Simulation summary

the aqueous cleavage of the Si-Si bond of SiH(OH)-Si on an edge of a ten-atom cage cut from silicon and capped with H, as on a (100) face (a cluster model of silicon) by NH2O⁻, 3 further explicit waters, etchant at 1 mol/L, associative path
functional: ωB97M-V/C-PCM//B3LYP-D4
remark: this method missed its lab check; the change with temperature is unreliable
log10 of the Eyring rate per bond in s⁻¹ (80 °C, 1 mol/L of etchant): 6.6

the aqueous cleavage of the Si-Si bond of Si(SiH3)3-SiH3 (a cluster model of silicon) by HF2⁻ with NH4⁺, 3 further explicit waters, etchant at 1 mol/L, its parts already together, direct path with no adduct
functional: ωB97M-V/C-PCM//B3LYP-D4
remark: this method missed its lab check; the change with temperature is unreliable
log10 of the Eyring rate per bond in s⁻¹ (80 °C, 1 mol/L of preassociated etchant): -9.8

HF2⁻-mediated Ti–O bond breaking with NH4⁺ participation in the TiO2 model compound Ti(OH)3-OTi(OH)3 in water, 1 M pre-complexed etchant, +3 explicit H2O, new metal-ligand bond forms first
functional: ωB97M-V/C-PCM//B3LYP-D4
remark: this method missed its lab check; the change with temperature is unreliable; B3LYP-D4 and ωB97M-V disagree, so the saddle may be misplaced; the metal has fewer neighbors than in many solids, so may react far more easily than its film; the metal may hold too few waters; ωB97M-V's barriers on metals are below measured ones; forms with a further bridge, which can be much lower, were left out
log10 of the Eyring rate per bond in s⁻¹ (80 °C, 1 mol/L of preassociated etchant): 1.9

the aqueous cleavage of the Si-N bond of SiF3-NHSiH3 (a cluster model of silicon nitride) by NH3, 3 further explicit waters, etchant at 1 mol/L, associative path
functional: DLPNO-CCSD(T)/CBS//B3LYP-D4 plus ωB97M-V/SMD solvation
remark: this method missed its lab check; ωB97M-V's Si-N barriers are far below those from measured etch rates
log10 of the Eyring rate per bond in s⁻¹ (25 °C, 1 mol/L of etchant): 4.2

Cl⁻ attack on a WO2(OH)-OWO2OH cluster representing WO3 with W–O bond rupture in aqueous medium, 3 extra explicit H2O, [etchant] = 1 M, incoming ligand coordinates to the metal first
functional: LC-ωPBE-D3(BJ)/SMD//B3LYP-D4
remark: this method missed its lab check; the change with temperature is unreliable; rough, as its top isn't a saddle; the metal has fewer neighbors than in many solids, so may react far more easily than its film; the metal may hold too few waters; ωB97M-V's barriers on metals are below measured ones; forms with a further bridge, which can be much lower, were left out
log10 of the Eyring rate per bond in s⁻¹ (80 °C, 1 mol/L of etchant): 6.3

Si-Cl bond cleavage in Si(SiH3)3-Cl (cluster model of halogen-etched Si) by aqueous HF2⁻, 1 M etchant, no further explicit water, associative path
functional: LC-ωPBE-D3(BJ)/SMD//B3LYP-D4
remark: this method missed its lab check; the change with temperature is unreliable; rough, as its top isn't a saddle; with so few waters the barrier may be far off
log10 of the Eyring rate per bond in s⁻¹ (80 °C, 1 mol/L of etchant): 7.3

solution-phase (water) cleavage of Si-H in cluster SiH(CH3)2-H representing H-rich SiC or SiCO, by OH⁻, 1 M etchant, 3 more waters treated explicitly, associative channel
functional: ωB97M-V/C-PCM//B3LYP-D4
remark: this method missed its lab check; the change with temperature is unreliable
log10 of the Eyring rate per bond in s⁻¹ (80 °C, 1 mol/L of etchant): 0.1

Ge-H scission by OH⁻ (aq., Ge(GeH3)(SiH3)2-H cluster for SiGe), reactants plus 3 explicit H2O, etchant conc. 1 M, direct non-adduct route
functional: PBE0-D3(BJ)/SMD//B3LYP-D4
remark: this method missed its lab check; the change with temperature is unreliable; ωB97M-V's barriers for Ge and SiGe are far above those from measured etch rates
log10 of the Eyring rate per bond in s⁻¹ (80 °C, 1 mol/L of etchant): -7.6